Simulation summary

1. NaCl-type strontium selenide: HSE06@PBE calculated smallest direct gap 3.717 eV [lab value: smallest direct gap = 4.47 eV (NaCl type, single crystal, 2 K, direct gap at X point)]